Computed values

ordered SrTe0.2S0.6Se0.2 (Cm, monoclinic) | DFT (PBEsol) | longitudinal speed of sound in a polycrystal: 4.509 km/s | transverse speed of sound in a polycrystal: 2.653 km/s | elastic Debye temperature: 284.9 K
ordered Zn0.25Cd0.5Hg0.25S (P-42m, tetragonal) | DFT (PBEsol) | longitudinal speed of sound in a polycrystal: 4.092 km/s | transverse speed of sound in a polycrystal: 1.923 km/s | elastic Debye temperature: 225.5 K
ordered Ga0.5Al0.5P0.25Sb0.25As0.5 (Fmm2, orthorhombic) | PET-OMat-S (machine-learned potential) | longitudinal speed of sound in a polycrystal: 5.146 km/s | transverse speed of sound in a polycrystal: 2.992 km/s | elastic Debye temperature: 341.0 K
ordered Cs0.5Rb1.5TlInTe2 (Pm, monoclinic) | DFT (PBEsol) | longitudinal speed of sound in a polycrystal: 2.084 km/s | transverse speed of sound in a polycrystal: 1.067 km/s | elastic Debye temperature: 103.1 K
C3 Si1 W4 (Fmm2, orthorhombic) | DFT (PBEsol) | longitudinal speed of sound in a polycrystal: 6.308 km/s | transverse speed of sound in a polycrystal: 3.544 km/s | elastic Debye temperature: 520.0 K
ordered AgAlSe1.5S0.5 (C2, monoclinic) | DFT (PBEsol) | longitudinal speed of sound in a polycrystal: 4.044 km/s | transverse speed of sound in a polycrystal: 1.923 km/s | elastic Debye temperature: 226.1 K
Ca4 Pb1 Sn1 Te6 (C2/m, monoclinic) | DFT (PBEsol) | longitudinal speed of sound in a polycrystal: 3.692 km/s | transverse speed of sound in a polycrystal: 2.103 km/s | elastic Debye temperature: 219.7 K
TaNbWC2 (P2/m) | r2SCAN meta-GGA | longitudinal speed of sound in a polycrystal: 6.142 km/s | transverse speed of sound in a polycrystal: 3.318 km/s | elastic Debye temperature: 476.8 K
Au1 Pd1 Pt10 (C2/m, monoclinic) | DFT (PBEsol) | longitudinal speed of sound in a polycrystal: 4.163 km/s | transverse speed of sound in a polycrystal: 1.776 km/s | elastic Debye temperature: 241.6 K
C1 N1 Ta1 W1 (Pmm2, orthorhombic) | DFT (PBEsol) | longitudinal speed of sound in a polycrystal: 6.946 km/s | transverse speed of sound in a polycrystal: 4.199 km/s | elastic Debye temperature: 631.6 K
Mn2 Os1 Si1 (F-43m, cubic) | PET-OMat-S (machine-learned potential) (remark: not the ground state) | longitudinal speed of sound in a polycrystal: 6.153 km/s | transverse speed of sound in a polycrystal: 3.407 km/s | elastic Debye temperature: 490.7 K
ordered Mg0.25Zn0.75Te0.5S0.25Se0.25 (Amm2, orthorhombic) | HSE06 hybrid DFT | longitudinal speed of sound in a polycrystal: 4.228 km/s | transverse speed of sound in a polycrystal: 2.233 km/s | elastic Debye temperature: 250.8 K
ordered CuGaSeTe0.5S0.5 (C2, monoclinic) | DFT-LDA | longitudinal speed of sound in a polycrystal: 4.608 km/s | transverse speed of sound in a polycrystal: 2.436 km/s | elastic Debye temperature: 291.8 K
Cr3 Rb3 S1 Te5 (Cm, monoclinic) | DFT (PBEsol) | longitudinal speed of sound in a polycrystal: 3.530 km/s | transverse speed of sound in a polycrystal: 1.990 km/s | elastic Debye temperature: 216.8 K
Ag1 Cu1 Hg1 Se2 Sn1 Te2 (C2, monoclinic) | DFT (PBEsol) | longitudinal speed of sound in a polycrystal: 3.331 km/s | transverse speed of sound in a polycrystal: 1.554 km/s | elastic Debye temperature: 170.9 K
La2Lu4CuAg (I4mm) | DFT (PBEsol) | longitudinal speed of sound in a polycrystal: 2.964 km/s | transverse speed of sound in a polycrystal: 1.577 km/s | elastic Debye temperature: 176.9 K
H6 K2 Sn1 (Fm-3m, cubic) | MACE-MPA-0 (machine-learned potential) | longitudinal speed of sound in a polycrystal: 2.839 km/s | transverse speed of sound in a polycrystal: 1.415 km/s | elastic Debye temperature: 188.7 K
pyrite-type nickel disulfide (Pa-3, cubic) | PET-OMAD-S (machine-learned potential) | longitudinal speed of sound in a polycrystal: 5.921 km/s | transverse speed of sound in a polycrystal: 3.065 km/s | elastic Debye temperature: 423.7 K
Ta8CoSi3 (P422) | DFT (PBEsol) | longitudinal speed of sound in a polycrystal: 5.338 km/s | transverse speed of sound in a polycrystal: 3.023 km/s | elastic Debye temperature: 399.9 K
Ag3PS4 (P-43m) | PET-OMAD-S (machine-learned potential) | longitudinal speed of sound in a polycrystal: 4.307 km/s | transverse speed of sound in a polycrystal: 1.970 km/s | elastic Debye temperature: 240.0 K
Fe1 Mn2 Pt1 (P4/mmm, tetragonal) | DFT (PBEsol) (remark: doubtful) | longitudinal speed of sound in a polycrystal: 5.692 km/s | transverse speed of sound in a polycrystal: 3.469 km/s | elastic Debye temperature: 501.0 K
NbRuCu4 (F-43m) | MACE-MPA-0 (machine-learned potential) | longitudinal speed of sound in a polycrystal: 5.418 km/s | transverse speed of sound in a polycrystal: 2.624 km/s | elastic Debye temperature: 373.5 K
Ag1 Pd1 Sc2 (Fm-3m, cubic) | MACE-MPA-0 (machine-learned potential) | longitudinal speed of sound in a polycrystal: 4.281 km/s | transverse speed of sound in a polycrystal: 2.105 km/s | elastic Debye temperature: 262.5 K
Al2 In2 Sc3 Zr1 (I4mm, tetragonal) | DFT (PBEsol) | longitudinal speed of sound in a polycrystal: 5.369 km/s | transverse speed of sound in a polycrystal: 3.097 km/s | elastic Debye temperature: 376.4 K
Br1 F2 I1 Rb2 (Cmcm, orthorhombic) | DFT (PBEsol) | longitudinal speed of sound in a polycrystal: 2.653 km/s | transverse speed of sound in a polycrystal: 1.294 km/s | elastic Debye temperature: 142.9 K
Ge2 La3 Si1 Zn3 (R32, rhombohedral) | HSE06 hybrid DFT | longitudinal speed of sound in a polycrystal: 5.008 km/s | transverse speed of sound in a polycrystal: 3.112 km/s | elastic Debye temperature: 358.6 K
Ag1 Mn2 Te4 Tl1 (I-42m, tetragonal) | HISS | longitudinal speed of sound in a polycrystal: 3.189 km/s | transverse speed of sound in a polycrystal: 1.547 km/s | elastic Debye temperature: 160.4 K
Y6Sb3Te2Se (C2/m) | DFT (PBEsol) | longitudinal speed of sound in a polycrystal: 4.422 km/s | transverse speed of sound in a polycrystal: 2.492 km/s | elastic Debye temperature: 273.4 K
ordered Ag2CdSiSe0.5S3.5 (Pm, monoclinic) | DFT (PBEsol) | longitudinal speed of sound in a polycrystal: 4.275 km/s | transverse speed of sound in a polycrystal: 1.903 km/s | elastic Debye temperature: 228.6 K
Ni1 Sc2 Zn1 (Fm-3m, cubic) | PET-OMat-S (machine-learned potential) | longitudinal speed of sound in a polycrystal: 4.962 km/s | transverse speed of sound in a polycrystal: 2.428 km/s | elastic Debye temperature: 314.3 K
Mg6 S1 Te5 (P31m, trigonal) | DFT (PBEsol) | longitudinal speed of sound in a polycrystal: 3.916 km/s | transverse speed of sound in a polycrystal: 1.827 km/s | elastic Debye temperature: 194.4 K
zinc-blende BP (F-43m) | PET-OMAD-S (machine-learned potential) | longitudinal speed of sound in a polycrystal: 10.60 km/s | transverse speed of sound in a polycrystal: 6.666 km/s | elastic Debye temperature: 966.9 K; vs experiment: Debye temperature = 985 K